amorphous InGaZnO4 with a low mass density of 4.75 g cm⁻³, O atom (neighbours Ga at 1.85 Å (which has 3 O), Ga at 1.88 Å (4 O), In at 2.16 Å (5 O); 3.07 Å from the defect) at an O vacancy (charge +1; the missing O was bonded to 1 In and 2 Ga; nearest metals Ga at 1.9 Å, In at 2.2 Å, Ga at 2.6 Å, Zn at 3.2 Å and Zn at 3.3 Å) by LAK on r2SCAN geometries (remark: not checked against measurements; a learned potential made the glass; this form is never the stable one in HSE06) -> isotropic ¹⁷O hyperfine constant a_iso -63.3 MHz, oxygen-17 principal hyperfine parameter A of smallest magnitude -54.7 MHz, intermediate-magnitude principal value of the ¹⁷O hyperfine tensor -54.9 MHz, principal ¹⁷O hyperfine coupling constant of largest magnitude -80.3 MHz
amorphous In-Ga-Zn oxide (In:Ga:Zn = 3:2:1), O atom (neighbours Ga at 1.82 Å (which has 5 O), Zn at 2.00 Å (5 O), In at 2.14 Å (6 O); 8.02 Å from the defect) with the most spin in its sphere at interstitial H (charge 0; as H on metal; nearest metals Ga at 1.8 Å, In at 2.0 Å, Zn at 2.4 Å, In at 2.5 Å and Ga at 2.8 Å) by HSE06 on r2SCAN geometries (remark: a learned potential made the glass; the structure isn't a minimum in HSE06; this form is never the stable one in HSE06) -> isotropic ¹⁷O hyperfine constant a_iso -10.9 MHz, oxygen-17 principal hyperfine parameter A of smallest magnitude 13.2 MHz, intermediate-magnitude principal value of the ¹⁷O hyperfine tensor 13.3 MHz, principal ¹⁷O hyperfine coupling constant of largest magnitude -59.1 MHz
amorphous In-Ga-Zn-O (In:Ga:Zn = 1:3:2), O atom (neighbours Ga at 1.84 Å (which has 4 O), Ga at 1.87 Å (3 O), Zn at 2.00 Å (4 O); 2.95 Å from the defect) at an O vacancy (charge +1; the missing O was bonded to 2 Ga and 2 Zn; nearest metals Zn at 1.4 Å, Ga at 1.8 Å, Zn at 2.3 Å, Ga at 2.3 Å and Ga at 3.4 Å) by r²SCAN (remark: not checked against measurements; a learned potential made the glass; this form is never the stable one in HSE06) -> isotropic ¹⁷O hyperfine constant a_iso -47.0 MHz, oxygen-17 principal hyperfine parameter A of smallest magnitude -36.5 MHz, intermediate-magnitude principal value of the ¹⁷O hyperfine tensor -36.8 MHz, principal ¹⁷O hyperfine coupling constant of largest magnitude -67.7 MHz
amorphous In-Ga-Zn-O (In:Ga:Zn = 2:1:1), O atom (neighbours Zn at 1.97 Å (which has 4 O), In at 2.15 Å (4 O), In at 2.16 Å (5 O), In at 2.44 Å (6 O); 2.57 Å from the defect) at interstitial H (charge 0; as H on metal; nearest metals Zn at 1.8 Å, Zn at 1.9 Å, In at 2.0 Å, Zn at 2.4 Å and Ga at 3.2 Å) by HSE06 on r2SCAN geometries (remark: a learned potential made the glass; this form is never the stable one in HSE06) -> isotropic ¹⁷O hyperfine constant a_iso -19.7 MHz, oxygen-17 principal hyperfine parameter A of smallest magnitude -3.6 MHz, intermediate-magnitude principal value of the ¹⁷O hyperfine tensor -3.7 MHz, principal ¹⁷O hyperfine coupling constant of largest magnitude -51.8 MHz
amorphous gallium zinc oxide with an atomic Ga:Zn ratio of 1:2, O atom (neighbours Ga at 1.87 Å (which has 4 O), Zn at 1.91 Å (3 O), Zn at 1.96 Å (4 O); 2.8 Å from the defect) at an O vacancy (charge +1; the missing O was bonded to 4 Zn; nearest metals Zn at 1.8 Å, Zn at 2.0 Å, Zn at 2.1 Å, Ga at 2.9 Å and Zn at 3.0 Å) by LAK on r2SCAN geometries (remark: not checked against measurements; a learned potential made the glass; this form is never the stable one in HSE06) -> isotropic ¹⁷O hyperfine constant a_iso -36.4 MHz, oxygen-17 principal hyperfine parameter A of smallest magnitude -28.2 MHz, intermediate-magnitude principal value of the ¹⁷O hyperfine tensor -28.3 MHz, principal ¹⁷O hyperfine coupling constant of largest magnitude -52.6 MHz
amorphous In-Ga-Zn-O (In:Ga:Zn = 2:3:1), O atom (neighbours Ga at 1.92 Å (which has 5 O), In at 2.10 Å (3 O), In at 2.25 Å (5 O); 2.56 Å from the defect) at an O vacancy (charge +1; the missing O was bonded to 3 In; nearest metals In at 1.7 Å, In at 2.2 Å, In at 2.3 Å, Ga at 3.1 Å and Zn at 3.4 Å) by LAK on r2SCAN geometries (remark: not checked against measurements; a learned potential made the glass; this form is never the stable one in HSE06) -> isotropic ¹⁷O hyperfine constant a_iso -73.0 MHz, oxygen-17 principal hyperfine parameter A of smallest magnitude -56.0 MHz, intermediate-magnitude principal value of the ¹⁷O hyperfine tensor -56.0 MHz, principal ¹⁷O hyperfine coupling constant of largest magnitude -108 MHz
amorphous In-Ga-Zn oxide (In:Ga:Zn = 1:4:1), O atom (neighbours Ga at 1.81 Å (which has 4 O), Ga at 1.84 Å (4 O), Ga at 2.27 Å (4 O); 2.72 Å from the defect) at an O vacancy holding one H (charge 0; as H on metal; the missing O was bonded to 2 Ga and 1 Zn; nearest metals Ga at 1.8 Å, Ga at 2.0 Å, Zn at 2.1 Å, Ga at 2.9 Å and Ga at 3.6 Å) by r²SCAN (remark: not checked against measurements; a learned potential made the glass; it may ionize in a larger cell; this form is never the stable one in HSE06) -> isotropic ¹⁷O hyperfine constant a_iso -137 MHz, oxygen-17 principal hyperfine parameter A of smallest magnitude -130 MHz, intermediate-magnitude principal value of the ¹⁷O hyperfine tensor -131 MHz, principal ¹⁷O hyperfine coupling constant of largest magnitude -149 MHz
amorphous gallium zinc oxide with an atomic Ga:Zn ratio of 5:1, O atom (neighbours Ga at 1.85 Å (which has 5 O), Ga at 1.86 Å (5 O), Zn at 1.99 Å (4 O); 2.82 Å from the defect) at an O vacancy (charge +1; the missing O was bonded to 2 Ga and 2 Zn; nearest metals Ga at 1.8 Å, Zn at 2.0 Å, Zn at 2.2 Å, Ga at 2.3 Å and Ga at 3.2 Å) by HSE06 on r2SCAN geometries (remark: not checked against measurements; a learned potential made the glass; this form is never the stable one in HSE06) -> isotropic ¹⁷O hyperfine constant a_iso -93.0 MHz, oxygen-17 principal hyperfine parameter A of smallest magnitude -79.0 MHz, intermediate-magnitude principal value of the ¹⁷O hyperfine tensor -79.0 MHz, principal ¹⁷O hyperfine coupling constant of largest magnitude -122 MHz
amorphous In-Ga-Zn-O (In:Ga:Zn = 1:3:6), O atom (neighbours Zn at 2.09 Å (which has 4 O), Ga at 2.12 Å (4 O), In at 2.16 Å (5 O), Zn at 2.32 Å (5 O); 2.39 Å from the defect) at an O vacancy (charge +1; the missing O was bonded to 2 Ga and 1 Zn; nearest metals Ga at 1.5 Å, Ga at 1.6 Å, Zn at 3.0 Å, Zn at 3.1 Å and Zn at 3.5 Å) by r²SCAN (remark: not checked against measurements; a learned potential made the glass; this form is never the stable one in HSE06) -> isotropic ¹⁷O hyperfine constant a_iso -101 MHz, oxygen-17 principal hyperfine parameter A of smallest magnitude -85.0 MHz, intermediate-magnitude principal value of the ¹⁷O hyperfine tensor -86.0 MHz, principal ¹⁷O hyperfine coupling constant of largest magnitude -132 MHz
Ga2O3 with an amorphous structure, O atom (neighbours Ga at 1.84 Å (which has 4 O), Ga at 1.85 Å (4 O), Ga at 2.09 Å (4 O); 2.84 Å from the defect) at an O vacancy holding one H (charge 0; as H on metal; the missing O was bonded to 3 Ga; nearest metals Ga at 1.8 Å, Ga at 1.8 Å, Ga at 2.5 Å, Ga at 3.1 Å and Ga at 3.4 Å) by LAK on r2SCAN geometries (remark: not checked against measurements; a learned potential made the glass; this form is never the stable one in HSE06) -> isotropic ¹⁷O hyperfine constant a_iso -94.0 MHz, oxygen-17 principal hyperfine parameter A of smallest magnitude -84.0 MHz, intermediate-magnitude principal value of the ¹⁷O hyperfine tensor -84.0 MHz, principal ¹⁷O hyperfine coupling constant of largest magnitude -115 MHz
amorphous In-Ga-Zn-O (In:Ga:Zn = 2:1:2), O atom (neighbours Ga at 1.87 Å (which has 4 O), Zn at 2.10 Å (4 O), In at 2.26 Å (5 O), In at 2.30 Å (4 O); 2.08 Å from the defect) at an O vacancy (charge +1; the missing O was bonded to 2 In and 1 Ga; nearest metals In at 1.7 Å, In at 2.1 Å, Ga at 2.1 Å, Ga at 3.2 Å and Zn at 3.4 Å) by HSE06 on r2SCAN geometries (remark: not checked against measurements; a learned potential made the glass; it may ionize in a larger cell; this form is never the stable one in HSE06) -> isotropic ¹⁷O hyperfine constant a_iso -71.6 MHz, oxygen-17 principal hyperfine parameter A of smallest magnitude -60.2 MHz, intermediate-magnitude principal value of the ¹⁷O hyperfine tensor -60.3 MHz, principal ¹⁷O hyperfine coupling constant of largest magnitude -94.2 MHz
amorphous gallium zinc oxide with an atomic Ga:Zn ratio of 1:5, O atom (neighbours Zn at 1.95 Å (which has 4 O), Zn at 2.02 Å (3 O), Zn at 2.05 Å (4 O), Zn at 2.08 Å (4 O); 3.32 Å from the defect) at an O vacancy (charge +1; the missing O was bonded to 4 Zn; nearest metals Zn at 1.8 Å, Zn at 2.0 Å, Zn at 2.2 Å, Zn at 2.7 Å and Zn at 3.6 Å) by HSE06 on r2SCAN geometries (remark: not checked against measurements; a learned potential made the glass; this form is never the stable one in HSE06) -> isotropic ¹⁷O hyperfine constant a_iso -27.1 MHz, oxygen-17 principal hyperfine parameter A of smallest magnitude -20.8 MHz, intermediate-magnitude principal value of the ¹⁷O hyperfine tensor -21.4 MHz, principal ¹⁷O hyperfine coupling constant of largest magnitude -39.1 MHz
amorphous In-Ga-Zn-O (In:Ga:Zn = 1:1:2), O atom (neighbours Ga at 1.83 Å (which has 3 O), Zn at 1.95 Å (4 O), Zn at 1.97 Å (4 O); 2.77 Å from the defect) at an O vacancy (charge +1; the missing O was bonded to 1 In, 1 Ga and 2 Zn; nearest metals Ga at 1.9 Å, Zn at 1.9 Å, In at 2.1 Å, Zn at 2.4 Å and In at 3.3 Å) by LAK on r2SCAN geometries (remark: not checked against measurements; a learned potential made the glass; it may ionize in a larger cell; this form is never the stable one in HSE06) -> isotropic ¹⁷O hyperfine constant a_iso -49.9 MHz, oxygen-17 principal hyperfine parameter A of smallest magnitude -38.7 MHz, intermediate-magnitude principal value of the ¹⁷O hyperfine tensor -39.0 MHz, principal ¹⁷O hyperfine coupling constant of largest magnitude -71.8 MHz
amorphous indium zinc oxide with an atomic In:Zn ratio of 1:3, O atom (neighbours Zn at 2.03 Å (which has 4 O), In at 2.11 Å (5 O), Zn at 2.12 Å (4 O), Zn at 2.18 Å (5 O); 2.48 Å from the defect) at interstitial H (charge 0; as H on metal; nearest metals Zn at 1.9 Å, Zn at 2.2 Å, Zn at 2.7 Å, Zn at 2.7 Å and Zn at 2.9 Å) by r²SCAN (remark: a learned potential made the glass; this form is never the stable one in HSE06) -> isotropic ¹⁷O hyperfine constant a_iso -23.7 MHz, oxygen-17 principal hyperfine parameter A of smallest magnitude -11.5 MHz, intermediate-magnitude principal value of the ¹⁷O hyperfine tensor -11.8 MHz, principal ¹⁷O hyperfine coupling constant of largest magnitude -47.8 MHz
amorphous In-Ga-Zn-O (In:Ga:Zn = 1:1:4), O atom (neighbours Zn at 1.93 Å (which has 3 O), Zn at 1.94 Å (4 O), Zn at 1.98 Å (4 O), Zn at 2.00 Å (5 O); H at 2.22 Å; 2.22 Å from the defect) at an O vacancy holding two H (charge +1; as two H on metals; the missing O was bonded to 1 In and 3 Zn; nearest metals Zn at 1.8 Å, Zn at 1.9 Å, Zn at 2.1 Å, In at 2.6 Å and Ga at 3.2 Å) by HSE06 on r2SCAN geometries (remark: a learned potential made the glass; this form is never the stable one in HSE06) -> isotropic ¹⁷O hyperfine constant a_iso -37.0 MHz, oxygen-17 principal hyperfine parameter A of smallest magnitude -7.0 MHz, intermediate-magnitude principal value of the ¹⁷O hyperfine tensor -7.0 MHz, principal ¹⁷O hyperfine coupling constant of largest magnitude -95.0 MHz
amorphous indium gallium oxide with an atomic In:Ga ratio of 1:1, O atom (neighbours Ga at 1.96 Å (which has 5 O), In at 2.10 Å (6 O), In at 2.27 Å (5 O), In at 2.37 Å (4 O); 2.84 Å from the defect) at an O vacancy (charge +1; the missing O was bonded to 2 In and 1 Ga; nearest metals In at 2.0 Å, Ga at 3.1 Å, In at 3.1 Å, Ga at 3.2 Å and Ga at 3.2 Å) by LAK on r2SCAN geometries (remark: not checked against measurements; a learned potential made the glass; this form is never the stable one in HSE06) -> isotropic ¹⁷O hyperfine constant a_iso -69.4 MHz, oxygen-17 principal hyperfine parameter A of smallest magnitude -60.2 MHz, intermediate-magnitude principal value of the ¹⁷O hyperfine tensor -60.4 MHz, principal ¹⁷O hyperfine coupling constant of largest magnitude -87.5 MHz